First-principles data

Ta [Im-3m], under hydrostatic tension; r2SCAN (remark: past the first instability in r2SCAN); hydrostatic tensile stress (at 8% mean linear strain) 30.5 GPa; hydrostatic tensile stress (at 10% mean linear strain) 34.0 GPa; hydrostatic tensile stress (at 12% mean linear strain) 36.3 GPa; hydrostatic tensile stress (at 14% mean linear strain) 37.7 GPa; hydrostatic tensile stress (at 16% mean linear strain) 38.4 GPa; hydrostatic tensile stress (at 18% mean linear strain) 38.4 GPa
Al [Fm-3m], under hydrostatic tension; RPBE; hydrostatic tensile stress (at 12% mean linear strain) 11.2 GPa; hydrostatic tensile stress (at 14% mean linear strain) 11.3 GPa; hydrostatic tensile stress (at 16% mean linear strain) 11.2 GPa; hydrostatic tensile stress (at 18% mean linear strain) 11.0 GPa